First-principles data

We ran MACE-MPA-0 (machine-learned potential) on Al3Ni2Rh [P3m1] (remark: without LO-TO splitting) and found that its highest Γ-point phonon frequency is 347 1/cm.
When Ti2FePt9 [P4/mmm] is calculated with DFT-r2SCAN (remark: not the ground state; without LO-TO splitting), the highest Γ-point phonon frequency is 249 1/cm.
When KO6PbTa2 [Fm-3m] is calculated with MACE-MPA-0 (machine-learned potential) (remark: without LO-TO splitting), the highest Γ-point phonon frequency is 696 1/cm.
We ran SevenNet-0 (machine-learned potential) on Mn5Rh [Amm2] (remark: without LO-TO splitting) and found that its highest Γ-point phonon frequency is 321 1/cm.